First-principles data

formula  system  method  newly formed Ge–H bond distance in the product state [Å]
Ge(111) with a monolayer of H (one on each outermost Ge atom)  etch step H(g) → H (on the site's own Ge), with the surface's Ge-Ge (the named bond) parted (the first reaction of H• near the Ge-Ge back bond of (*Ge)2GeH2; once the site has reacted with 1 H2), 1.25 nm² cell  r²SCAN+rVV10  1.54